orthorhombic La2Rh2In (No. 71) by r²SCAN => mean atoms-in-molecules (AIM) basin volume for La 22.5 Å³, mean atoms-in-molecules (AIM) basin volume for Rh 24.4 Å³, mean atoms-in-molecules (AIM) basin volume for In 23.9 Å³
rhombohedral Na4Ac3SbS8 (No. 166) by r²SCAN with spin–orbit coupling => magnitude of the valence-band spin splitting 0.00 meV, valence-band spin-splitting coefficient α 0.00 eV Å, spin splitting of the conduction band 0.00 meV, conduction band spin splitting parameter αc 0.00 eV Å